Computed values

compound & case & functional & remark & result \\
\hline
dissociation of adsorbed CH$_3$CH$_2$CH$_2$CH$_3$ into CH$_3$CH$_2$CH$_2$CH$_2$* and H* on Al-terminated RuAl(100) & - & RPBE//rev-vdW-DF2 & - & transition-state level on the energy profile, with the gas-phase reactant as zero 1.89 eV \\
H transfer to the surface (SiHCl$_3$* → SiCl$_3$* + H*) on the Si-terminated CoSi$_2$(111) slab with a preadsorbed Cl layer of 9.0 atoms nm⁻² & 1.12 nm² cell & r2SCAN+rVV10//rev-vdW-DF2 & the same calculation in rev-vdW-DF2 missed its lab check on clean surfaces' barriers; the barrier may be too high, as the path starts above the reactants' lowest state; the surface itself rearranges; the layer rearranges into a higher form than its reference, and a lower one may exist; may include a further rebuilding of the surface & transition-state level on the energy profile, with the gas-phase reactant as zero 2.57 eV; change in apparent activation energy relative to the clean surface, both measured from the gas phase 2.44 eV \\
the reaction MoOCl4* → MoOCl3* + Cl* on Si-terminated tetragonal MoSi2(112) precovered with 16.9 Si per nm² & 1.24 nm² cell & r2SCAN+rVV10//rev-vdW-DF2 & the same calculation in rev-vdW-DF2 missed its lab check on clean surfaces' barriers; the layer has a lower arrangement that the search missed; the saddle has no imaginary mode on a rigid slab; the surface itself rearranges; counts from the reactant's rearranged layer; the saddle is mainly another motion than the bond's breaking & transition-state level on the energy profile, with the gas-phase reactant as zero -2.77 eV; change in apparent activation energy relative to the clean surface, both measured from the gas phase 0.32 eV \\
reaction Ni(iPr-dad)2* → Ni(iPr-dad)* + iPr-dad* on Ni-terminated δ-Ni2Si(100) (axes b < a < c) & iPr-dad: 1,4-diisopropyl-1,4-diazabutadiene & RPBE//rev-vdW-DF2 & - & transition-state level on the energy profile, with the gas-phase reactant as zero 1.57 eV \\
SiH$_3$OC(CH$_3$)(CHC(CH$_3$)(O))* → SiH$_3$* + acac* on Co(0001) & acac: acetylacetonate & rev-vdW-DF2 & this method missed its lab check; the path may rise further; it probably has a faster way to split; only an estimate, as no saddle converged; further bonds break past the saddle & transition-state level on the energy profile, with the gas-phase reactant as zero -0.80 eV \\
formation of NH$_2$NH* and H* from N$_2$H$_4$* on the Mo(110) slab with Cp preadsorbed at a surface density of 1.7 nm⁻² & 1.75 nm² cell & RPBE//rev-vdW-DF2 & any barrier to entering the layer is left out & transition-state level on the energy profile, with the gas-phase reactant as zero 0.08 eV \\
the reaction BH2OC(CF3)(CHC(CF3)(O))* → hfac* + BH2* on Ir(211) & hfac: hexafluoroacetylacetonate & RPBE//rev-vdW-DF2 & a lower path, on which other bonds change too, may exist; the barrier may be far too high, as the path may not begin at the reactant's lowest pose; further bonds break past the saddle & transition-state level on the energy profile, with the gas-phase reactant as zero -0.36 eV \\
cyclo[CH$_2$CH$_2$CH$_2$CHCH](ads) → cyclo[CH$_2$CH$_2$CHCHCH](ads) + H(ads) on the Si-terminated (111) surface of C54-TiSi$_2$ & - & RPBE//rev-vdW-DF2 & - & transition-state level on the energy profile, with the gas-phase reactant as zero 1.30 eV \\
the reaction SiH3N(C(CH3)(NCH3))(CH3)* → Me-amd* + SiH3* on Cu(111) & Me-amd: N,N'-dimethylacetamidinate & RPBE//rev-vdW-DF2 & it probably has a faster way to split & transition-state level on the energy profile, with the gas-phase reactant as zero 1.29 eV \\
the reaction SiHCl3* → SiCl3* + H* on Ni/Si-terminated NiSi(111) precovered with 2.6 Si per nm² & 1.16 nm² cell & RPBE//rev-vdW-DF2 & - & transition-state level on the energy profile, with the gas-phase reactant as zero 0.98 eV; change in apparent activation energy relative to the clean surface, both measured from the gas phase 0.26 eV \\
dissociation of adsorbed CH$_3$CH$_2$CH$_2$CH$_3$ into adsorbed CH$_3$CH$_2$CH$_2$CH$_2$ and H on Ru(10$\bar{1}$5) & - & RPBE//rev-vdW-DF2 & - & transition-state level on the energy profile, with the gas-phase reactant as zero 0.90 eV \\
reaction Rh(acac)3* → Rh(CH3C(O)CHC(CH2)O)(acac)2* + H* on Rh(111) precovered with 5.7 CO per nm² & 1.57 nm² cell, acac: acetylacetonate & r2SCAN+rVV10//rev-vdW-DF2 & the same calculation in rev-vdW-DF2 missed its lab check on clean surfaces' barriers; any barrier to entering the layer is left out; the slab's lower magnetic state isn't used & transition-state level on the energy profile, with the gas-phase reactant as zero -3.16 eV \\
the reaction SiF3I* → SiF2I* + F* on Si-terminated MnP-type RhSi(011) (axes b < a < c) & - & RPBE//rev-vdW-DF2 & further bonds break past the saddle & transition-state level on the energy profile, with the gas-phase reactant as zero 1.13 eV \\
formation of Al(Me-amd)(CH$_3$)* and CH$_3$* from Al(Me-amd)(CH$_3$)$_2$* at the Al/Ni-terminated (110) surface of NiAl & Me-amd: N,N'-dimethylacetamidinate & RPBE//rev-vdW-DF2 & - & transition-state level on the energy profile, with the gas-phase reactant as zero 0.61 eV \\
chlorine abstraction from adsorbed Al(CH$_3$CH(CH$_2$)CH$_3$)2Cl by the aluminum/iridium-terminated (110) face of IrAl to leave Al(CH$_3$CH(CH$_2$)CH$_3$)2 and Cl on the surface & - & r2SCAN+rVV10//rev-vdW-DF2 & the same calculation in rev-vdW-DF2 missed its lab check; the saddle has no imaginary mode on a rigid slab; the saddle is mainly another motion than the bond's breaking; the top lies below the separated reactants or products & transition-state level on the energy profile, with the gas-phase reactant as zero -2.50 eV \\
reaction Cu(hfac)2* → Cu(hfac)* + hfac* on Al-terminated θ-CuAl2(001) precovered with 3.8 CH3 per nm² & 1.83 nm² cell, hfac: hexafluoroacetylacetonate & optB88-vdW//rev-vdW-DF2 & the same calculation in rev-vdW-DF2 missed its lab check on clean surfaces' barriers; the saddle has no imaginary mode on a rigid slab; the surface itself rearranges; the search may have missed a lower arrangement of the layer & transition-state level on the energy profile, with the gas-phase reactant as zero -6.04 eV \\
Al(Me-amd)Cl₂* → AlCl₂* + Me-amd* on Al/Sc-terminated Al₃Sc(111) & Me-amd: N,N'-dimethylacetamidinate & optB88-vdW//rev-vdW-DF2 & the same calculation in rev-vdW-DF2 missed its lab check & transition-state level on the energy profile, with the gas-phase reactant as zero -1.21 eV \\
splitting of surface-bound SiH$_3$OC(CH$_3$)(CHC(CH$_3$)(O)) into surface-bound acac and SiH$_3$ fragments on the RuSi(110) slab (structure type CsCl) terminated by Ru and Si & acac: acetylacetonate & RPBE//rev-vdW-DF2 & it probably has a faster way to split & transition-state level on the energy profile, with the gas-phase reactant as zero 0.72 eV \\
the reaction SiHBr3* → SiHBr2* + Br* on Si-terminated NbSi2(10-12) & - & RPBE//rev-vdW-DF2 & a lower path, on which other bonds change too, may exist; further bonds break past the saddle & transition-state level on the energy profile, with the gas-phase reactant as zero 0.74 eV \\
dissociation of SiI$_3$OC(CH$_3$)(CHC(CH$_3$)(O))* into acac* and SiI$_3$* on Si-terminated PtSi(011) (b < a < c setting) & acac: acetylacetonate & optB88-vdW//rev-vdW-DF2 & the same calculation in rev-vdW-DF2 missed its lab check; only an estimate, as no saddle converged & transition-state level on the energy profile, with the gas-phase reactant as zero -1.75 eV \\
SiI$_2$N(C(CH$_3$)(NCH$_3$))(CH$_3$)* + I* formation from SiI$_3$N(C(CH$_3$)(NCH$_3$))(CH$_3$)* on (100)-oriented, Co/Si-terminated CoSi & - & rev-vdW-DF2 & this method missed its lab check; the saddle is mainly another motion than the bond's breaking & transition-state level on the energy profile, with the gas-phase reactant as zero -1.95 eV \\
Al(iPr-amd)Cl₂* → AlCl₂* + iPr-amd* on Al/Co-terminated CoAl(110) & iPr-amd: N,N'-diisopropylacetamidinate & RPBE//rev-vdW-DF2 & - & transition-state level on the energy profile, with the gas-phase reactant as zero 1.06 eV \\
reaction Ir(acac)3* → Ir(CH3C(O)CHC(CH2)O)(acac)2* + H* on Si-terminated IrSi(011) (axes b < a < c) & acac: acetylacetonate & RPBE//rev-vdW-DF2 & the barrier may be too low, as DFT didn't follow the whole path & transition-state level on the energy profile, with the gas-phase reactant as zero 2.24 eV \\